formula  symmetry  method  result
B2 Mn1 O6 Si1  R-3  PBEsol  electron effective mass m* 2.82 mₑ
MgY2  I4/mmm  r2SCAN  ρ 3.765 g/cm3; mean nearest-neighbour distance 3.282 angstrom; cell length a 3.757 angstrom; c lattice constant 12.63 angstrom; average Y-site bond length (14 nearest neighbors) 3.635 angstrom